Calculated properties

## BaNiSn$_2$ (R-3m), (11-20) surface, film thickness 8.7 Å
PET-OMat-S (machine-learned potential) results
surface energy per unit area: 0.58 J m⁻²

## NiAs-type AlP, point defect Ir$_{Al}$, 2.78% Ir substitution
SCAN+rVV10 results
remark: doubtful
near-Fermi-level density of states (DOS, window half-width ≈ 0.4 eV): 0.167 states/eV per atom